Within r2SCAN-D4//ωB97X-D3(BJ), the gas-phase dissociative electron attachment e⁻ + C7F8 → C7F7⁻ (SMILES F[C](F)c1c(F)c(F)c(F)c(F)c1F) + F (parent molecule: octafluorotoluene) (remark: not checked against measurements) is found to have a thermochemical reaction threshold ΔE(0 K) of 3.29 eV.